Simulation summary

Crystal  Space group  Theory  Phonon free energy at 50 K [meV per atom]  Phonon free energy at 100 K [meV per atom]  Phonon free energy at 200 K [meV per atom]  Phonon free energy at 298 K [meV per atom]  Phonon free energy at 600 K [meV per atom]  Phonon free energy at 1000 K [meV per atom]
Rb2PO3F  Pnma  r²SCAN  65  60  41  14  -105  -316
Y₅Ni₂Bi intermetallic  I4/mcm  r²SCAN  19  12  -15  -55  -220  -500
Ca₃SeS₂  P3̄m1  r²SCAN  34  31  16  -11  -134  -357
gallium vanadium oxide (Ga₂V₃O₈)  C2/c  r2SCAN+U  74  73  66  53  -22  -177
K₃B₆O₁₀Br  R3m  r²SCAN  108  106  97  83  12  -131
magnesium zinc oxide (MgZnO₂)  Pna2₁  r²SCAN  67  66  58  42  -40  -206
defect chalcopyrite CdAl2S4  I-4  r²SCAN  47  44  30  7  -105  -310
NaTbS2  R-3m  r²SCAN  33  29  12  -17  -146  -377